Cl + As system (two neutral atoms in free space), lowest electronic state found, relative to the separated-atom limit; scalar-relativistic Hartree-Fock (remark: not checked against measurements); interaction energy at a separation of 1.1 Å 66.26 eV; interaction energy at a separation of 1.2 Å 42.94 eV; interaction energy at a separation of 1.3 Å 27.02 eV; interaction energy at a separation of 1.4 Å 16.37 eV; interaction energy at a separation of 1.5 Å 9.367 eV; interaction energy at a separation of 1.6 Å 4.835 eV